[PBEsol on r2SCAN geometries] Au in #225, Sc on a lattice site (ScAu) (remark: not checked against measurements): dissolution energy of Sc, referenced to bulk Sc = -2.67 eV
[r2SCAN+rVV10] Hf₀.₅Zr₀.₅O₂ in the polar orthorhombic Pca2_1 structure with Se substituted on 3.12% of the anion sites, fully relaxed, one Hf₁₆Zr₁₆O₆₂Se₂ SQS, uniform switching through the tetragonal P4_2/nmc structure (remark: this method missed its lab check; the tetragonal structure is distorted; real films switch at far lower fields): intrinsic coercive field from max. dE/dP along the path, forward switching = 16.0 MV/cm, Ec,int from the path's maximum slope, backward direction = 14.1 MV/cm